cubic La2Zr2O7(110) with an orthorhombic GeSe(001) overlayer by r²SCAN+rVV10 with HSE06 band edges -> valence offset (film less substrate) 3.25 eV, conduction offset (film less substrate) -0.96 eV
film of ScSi on Ga2AsSb(001) by r2SCAN meta-GGA -> interface energy -0.73 J/m²
film of trigonal MgBr2(0001) on monoclinic ZrMo2O8(20-1) by r²SCAN+rVV10 -> work of separation 0.18 J/m², shortest distance across 3.04 Å, interface dipole -0.05 eV
Ti0.6Si0.4O2 gate dielectric on 4H-SiC by r²SCAN with hybrid band edges (remark: a learned potential made the glass) -> hole barrier 2.645 eV
tetragonal CuInS2(110) with a cubic GaP(110) overlayer by r²SCAN+rVV10 with HSE06 band edges -> valence offset (film less substrate) 0.05 eV
film of MoNi4 on AlGaN2(0001) by r2SCAN meta-GGA -> interface energy 2.07 J/m²
crystalline Ir/HfO2 interface, with 2 O/nm² at the interface by r2SCAN meta-GGA (remark: a learned potential made the glass; this method failed its lab check) -> effective work function 5.342 eV
monoclinic ZrTe3(001) on an orthorhombic SrGd2O4(001) substrate by r²SCAN+rVV10 with HSE06 band edges (remark: this method failed a lab check: a barrier's change between two metals on one substrate; 4f levels left out) -> electron barrier 2.70 eV, hole barrier 2.38 eV
In0.4375Al0.5625As/Al0.125Ga0.875As grown on AlAs0.875Sb0.125(001) by HSE06+SOC -> electron barrier from the first layer into the second -0.183 eV, hole barrier from the first layer into the second -0.206 eV, calculated first layer's gap 1.643 eV, calculated second layer's gap 1.254 eV
Pd(111) on Ca-ended CaZrO3(010) (orthorhombic perovskite structure) by r²SCAN+rVV10 (remark: this method failed a lab check: a work of adhesion's change between two substrates) -> work of separation 1.31 J/m², work of adhesion (at most twice the metal's surface energy) 1.31 J/m², contact angle 108 degrees
film of cubic Pt(100) on tetragonal PdS(001) by r²SCAN+rVV10 (remark: this method failed a lab check: work of separation) -> work of separation 2.57 J/m²
film of cubic AlP(110) on rhombohedral RbNdO2(10-14) by r²SCAN+rVV10 -> work of separation 0.99 J/m², shortest distance across 1.78 Å, interface dipole 3.49 eV
film of YPt2 on GaP(110) by r2SCAN meta-GGA -> interface energy 0.53 J/m²
cubic YPt3(110) on a monoclinic In6S7(100) substrate by r²SCAN+rVV10 with HSE06 band edges (remark: this method failed a lab check: a barrier's change between two metals on one substrate) -> electron barrier 0.47 eV, hole barrier 0.24 eV
film of tetragonal CoPt(100) on cubic Ta(110) by r²SCAN+rVV10 -> work of separation 5.63 J/m², shortest distance across 2.60 Å, contact potential -0.23 eV
cubic BeS(110) with a cubic BAs(110) overlayer by r²SCAN+rVV10 with HSE06 band edges -> valence offset (film less substrate) 2.56 eV
crystalline TaZrC2/HfO2 interface, with 2 O/nm² at the interface by r2SCAN meta-GGA (remark: a learned potential made the glass) -> work function of the parted electrode 5.316 eV, unrelaxed work of separation 3.125 J/m²
P63/mmc Cd(0001) on P42/nmc ZrO2(001) by r²SCAN+rVV10 -> shortest distance across 2.51 Å, interface dipole -0.11 eV
film of orthorhombic Ag2O3(110) on orthorhombic CaBr2(100) by r²SCAN+rVV10 -> work of separation 1.30 J/m², shortest distance across 1.89 Å, interface dipole -0.52 eV
Pmn21 Cu3AsS4(110) on I41/amd ScVO4(110) by r²SCAN+rVV10 with HSE06 band edges -> valence offset (film less substrate) 3.18 eV, conduction offset (film less substrate) 0.01 eV
amorphous SiO2/predominantly crystalline HfO2 with an oxide layer of 50% dysprosium and 50% tin by r2SCAN meta-GGA (remark: a learned potential made the glass) -> threshold shift -0.231 V, added thickness 2.619 Å, energy per cation from its crystalline oxide 0.300 eV
Ru(0001) on top of bismite-type Bi2O3(−101) by r²SCAN+rVV10 (remark: this method failed a lab check: a work of adhesion's change between two substrates) -> work of separation 1.48 J/m², work of adhesion (at most twice the metal's surface energy) 1.48 J/m², contact angle 123 degrees
film of Pt5Ga3 on InGaAs2(110) by r²SCAN with HSE06 band edges (remark: this method failed its lab check) -> electron barrier 0.05 eV, hole barrier 0.47 eV
Ru(0001) on WSi2(001) (molybdenum disilicide structure) by r²SCAN+rVV10 -> spacing 1.89 Å